Computed values

HCHO on Ru(0001) with 2.9 preadsorbed PF$_{3}$ per nm², 1.02 nm² surface supercell
functional: rev-vdW-DF2
remark: this method missed its lab check on clean surfaces
adsorbate binding energy (negative = attractive): -1.43 eV
change in E$_{ads}$ with respect to the pristine surface (positive = less strongly bound): -0.04 eV

O2 adsorbed on Rh(211) precovered with 7.5 O per nm², 1.07 nm² cell
functional: rev-vdW-DF2
remark: this method missed its lab check on clean surfaces; an adsorbed state may be short-lived
adsorbate binding energy (negative = attractive): -1.27 eV

SiH3Cl adsorbed on Si-terminated IrSi(011) (axes b < a < c) precovered with 2.5 CH2CHCH2 per nm², 1.57 nm² surface supercell
functional: r2SCAN+rVV10//rev-vdW-DF2
remark: the same calculation in rev-vdW-DF2 missed its lab check on clean surfaces
adsorbate binding energy (negative = attractive): -0.32 eV

SiMe3(NMe2) adsorbed on bare amorphous HfO2, molecular adsorption, coverage 0.84 nm⁻²
functional: RPBE-D3//r2SCAN+rVV10
remark: not checked against measurements; one small patch, and a learned potential made the glass
electronic adsorption energy ΔE$_{ads}$, exothermic negative: -1.56 eV

O$_{3}$ on Ir(111) with 7.8 preadsorbed Cl atoms per nm², 1.03 nm² surface supercell
functional: RPBE//rev-vdW-DF2
remark: the same calculation in rev-vdW-DF2 missed its lab check on clean surfaces; an adsorbed state may be short-lived; only a state on top of the layer, and a chemisorbed one may have been missed; it may split as it lands; the search may have missed a lower arrangement of the layer
adsorbate binding energy (negative = attractive): 0.12 eV

BF3 adsorbed on bare Pt(111), coverage 0.94 per nm², intact
functional: rev-vdW-DF2
remark: the same calculation in r2SCAN+rVV10 missed its lab check
electronic adsorption energy ΔE$_{ads}$, exothermic negative: -0.21 eV

Ru(tmm)(CO)3 adsorbed on Al-terminated RuAl(100) precovered with 6.2 CH3 per nm², 1.61 nm² cell, tmm: trimethylenemethane
functional: optB88-vdW//rev-vdW-DF2
remark: the same calculation in rev-vdW-DF2 missed its lab check on clean surfaces
adsorbate binding energy (negative = attractive): -0.83 eV
change in E$_{ads}$ with respect to the pristine surface (positive = less strongly bound): 0.88 eV

NH$_{3}$/Mo(110) with 2.3 acac nm⁻² preadsorbed, 1.75 nm² cell, acac: acetylacetonate
functional: RPBE//rev-vdW-DF2
remark: the same calculation in rev-vdW-DF2 missed its lab check on clean surfaces; the layer has a lower arrangement that the search missed
adsorbate binding energy (negative = attractive): -0.41 eV

RuCp2 adsorbed on GaAs(100)-(2×2), ending in As-S pairs, coverage 0.78 per nm², intact
functional: r2SCAN+rVV10
remark: not checked against measurements
electronic adsorption energy ΔE$_{ads}$, exothermic negative: -0.66 eV

Sc(N(CH3)2)3 adsorbed on Al/Sc-terminated Al3Sc(111) precovered with 6.9 CH3 per nm², 2.03 nm² surface supercell
functional: optB88-vdW//rev-vdW-DF2
remark: the same calculation in rev-vdW-DF2 missed its lab check on clean surfaces
adsorbate binding energy (negative = attractive): -1.49 eV

ScCp3 adsorbed on Sc/Si-terminated ScSi(010) (axes c < a < b)
functional: RPBE//rev-vdW-DF2
remark: the same calculation in rev-vdW-DF2 missed its lab check; an adsorbate's ring lies on the surface, and has nearly left its metal
adsorbate binding energy (negative = attractive): -0.08 eV

SiHCl$_{3}$ on PF$_{3}$-covered, Si-terminated Mo$_{3}$Si(110) (PF$_{3}$ coverage 3.7 nm⁻²), 1.35 nm² surface supercell
functional: rev-vdW-DF2
remark: this method missed its lab check on clean surfaces
adsorbate binding energy (negative = attractive): -0.55 eV